Computed values

r²SCAN run on Hf₃ZrC₂ (011̄5) [No. 166] finished: surface energy = 2.1 J/m²
r²SCAN run on Ca3CdO4 [Pm-3m], (100) surface finished: surface energy = 0.8 J/m²